Simulation summary

Q: What does LAK on r2SCAN geometries give for an O atom (bonded to 2 Ga and 1 Zn; 2.32 Å from the defect) at an O vacancy holding one H (charge -1; as H on metal; the missing O was bonded to 3 In and 1 Ga; nearest metals In at 1.6 Å, In at 1.8 Å, In at 2.2 Å, Zn at 3.5 Å and Ga at 3.6 Å) in a-InGaZnO<sub>4</sub> (remark: such values missed their lab check; a learned potential made the glass; metals trap two of the electrons, and in HSE06 such forms are almost never as stable as charge +1)?
A: The electric quadrupole coupling constant C_Q of the O-17 nucleus is 5.29 MHz.